DFT results

compound & symmetry & case & theory & result \\
\hline
ScIn2S4 & Imma & Sn substituting for In (4-fold site), 1 in 8 & GGA-PBEsol & density of states within about 0.4 eV of the Fermi level 0.342 states/eV per atom \\
GaY₃Si₃ & Imm2 & (010) face, 10.4 Å thick film & HSE & calculated band gap 0.00 eV \\